First-principles data

Calculations on Ta<sub>5</sub>MoN<sub>6</sub> in P-6 with PET-OMAD-S (machine-learned potential) yield a polycrystalline shear modulus in the Voigt-Reuss-Hill approximation of 168.0 GPa, a polycrystalline Young's modulus (Hill) of 425.0 GPa, an elastic tensor component C<sub>11</sub> of 483.2 GPa, an elastic tensor component C<sub>12</sub> of 230.3 GPa, an elastic tensor component C<sub>13</sub> of 164.1 GPa and an elastic tensor component C<sub>33</sub> of 632.8 GPa.
With MACE-MPA-0 (machine-learned potential), we obtain for BaSr<sub>2</sub>Ag<sub>3</sub>O<sub>6</sub> in C2/m a polycrystalline shear modulus in the Voigt-Reuss-Hill approximation of 40.28 GPa, a polycrystalline Young's modulus (Hill) of 103.2 GPa, a highest Γ-point phonon frequency of the simulation cell of 463.7 cm-1, a ΔE<sub>mix</sub> vs. P4/mmm SrAgO<sub>2</sub> and P4/mmm BaAgO<sub>2</sub> of 7.175 meV atom⁻¹, a Poisson's ratio ν<sub>H</sub> in the Hill approximation of 0.281 and a polycrystalline P-wave velocity of 4.586 km s⁻¹.
With PET-MAD-S 1.6 (machine-learned potential), we obtain for BaSr<sub>2</sub>Ca<sub>3</sub> in P4/mmm (remark: doubtful: it relaxed to a cell whose proportions differ from the given one's by over 8%) a polycrystalline shear modulus in the Voigt-Reuss-Hill approximation of 5.65 GPa, a polycrystalline Young's modulus (Hill) of 14.78 GPa, an elastic tensor component C<sub>11</sub> of 14.12 GPa, an elastic tensor component C<sub>12</sub> of 11.64 GPa, an elastic tensor component C<sub>13</sub> of 12.47 GPa and an elastic tensor component C<sub>33</sub> of 14.40 GPa.
Calculations on Pt<sub>5</sub>PdCo<sub>2</sub>Ni<sub>4</sub> in Imm2 with EAM (force field) yield a polycrystalline shear modulus in the Voigt-Reuss-Hill approximation of 59.18 GPa, a polycrystalline Young's modulus (Hill) of 162.7 GPa, a highest Γ-point phonon frequency of the simulation cell of 250.8 cm-1, a Poisson's ratio ν<sub>H</sub> in the Hill approximation of 0.375, a polycrystalline P-wave velocity of 4.356 km s⁻¹ and a transverse elastic wave velocity in the polycrystal of 1.949 km s⁻¹.
With PET-MAD-S 1.6 (machine-learned potential), we obtain for In<sub>4</sub>SbSe<sub>3</sub> in I4/mmm a polycrystalline shear modulus in the Voigt-Reuss-Hill approximation of 27.91 GPa, a polycrystalline Young's modulus (Hill) of 71.79 GPa, an elastic tensor component C<sub>11</sub> of 101.2 GPa, an elastic tensor component C<sub>12</sub> of 31.01 GPa, an elastic tensor component C<sub>13</sub> of 33.27 GPa and an elastic tensor component C<sub>33</sub> of 106.6 GPa.
Calculations on RhAg<sub>8</sub> in I4/mmm with PET-OMAD-S (machine-learned potential) yield a polycrystalline shear modulus in the Voigt-Reuss-Hill approximation of 41.81 GPa, a polycrystalline Young's modulus (Hill) of 112.8 GPa, an elastic tensor component C<sub>11</sub> of 193.4 GPa, an elastic tensor component C<sub>12</sub> of 73.81 GPa, an elastic tensor component C<sub>13</sub> of 108.2 GPa and an elastic tensor component C<sub>33</sub> of 156.5 GPa.
Calculations on Rb<sub>4</sub>CuAu<sub>3</sub>O<sub>8</sub> in Cm with MACE-MPA-0 (machine-learned potential) yield a polycrystalline shear modulus in the Voigt-Reuss-Hill approximation of 13.65 GPa, a polycrystalline Young's modulus (Hill) of 35.86 GPa, a highest Γ-point phonon frequency of the simulation cell of 590.7 cm-1, a ΔE<sub>mix</sub> vs. Cmcm RbCuO<sub>2</sub> and Cmcm RbAuO<sub>2</sub> of 2.073 meV atom⁻¹, a Poisson's ratio ν<sub>H</sub> in the Hill approximation of 0.313 and a polycrystalline P-wave velocity of 3.110 km s⁻¹.
Calculations on Ba<sub>2</sub>MgF<sub>6</sub> in I4/mmm with GGA-PBEsol yield a polycrystalline shear modulus in the Voigt-Reuss-Hill approximation of 34.15 GPa, a polycrystalline Young's modulus (Hill) of 87.18 GPa, an elastic tensor component C<sub>11</sub> of 131.2 GPa, an elastic tensor component C<sub>12</sub> of 33.29 GPa and an elastic tensor component C<sub>13</sub> of 44.37 GPa.
With MACE-MPA-0 (machine-learned potential), we obtain for Sc<sub>3</sub>RuGa<sub>2</sub>Al<sub>3</sub> in P-62m a polycrystalline shear modulus in the Voigt-Reuss-Hill approximation of 56.10 GPa, a polycrystalline Young's modulus (Hill) of 139.1 GPa, an elastic tensor component C<sub>11</sub> of 150.5 GPa, an elastic tensor component C<sub>12</sub> of 44.51 GPa, an elastic tensor component C<sub>13</sub> of 67.28 GPa and an elastic tensor component C<sub>33</sub> of 143.9 GPa.
With PET-OMat-S (machine-learned potential), we obtain for FeCo<sub>3</sub>Ni<sub>8</sub> in P-31m a polycrystalline shear modulus in the Voigt-Reuss-Hill approximation of 93.35 GPa, a polycrystalline Young's modulus (Hill) of 239.3 GPa, an elastic tensor component C<sub>11</sub> of 320.5 GPa, an elastic tensor component C<sub>12</sub> of 136.3 GPa, an elastic tensor component C<sub>13</sub> of 92.70 GPa and an elastic tensor component C<sub>33</sub> of 360.6 GPa.
Calculations on Ta<sub>2</sub>TiFe<sub>3</sub>As<sub>3</sub> in Amm2 with PET-OMat-S (machine-learned potential) yield a polycrystalline shear modulus in the Voigt-Reuss-Hill approximation of 74.55 GPa, a polycrystalline Young's modulus (Hill) of 197.7 GPa, a highest Γ-point phonon frequency of the simulation cell of 302.3 cm-1, a ΔE<sub>mix</sub> vs. P-62m TiFeAs and P-62m TaFeAs of -7.581 meV atom⁻¹, a Poisson's ratio ν<sub>H</sub> in the Hill approximation of 0.326 and a polycrystalline P-wave velocity of 5.205 km s⁻¹.
Calculations on CaZnGa<sub>3</sub> in I-4m2 with PET-OMAD-S (machine-learned potential) yield a polycrystalline shear modulus in the Voigt-Reuss-Hill approximation of 29.26 GPa, a polycrystalline Young's modulus (Hill) of 75.22 GPa, an elastic tensor component C<sub>11</sub> of 88.84 GPa, an elastic tensor component C<sub>12</sub> of 38.97 GPa, an elastic tensor component C<sub>13</sub> of 39.00 GPa and an elastic tensor component C<sub>33</sub> of 118.5 GPa.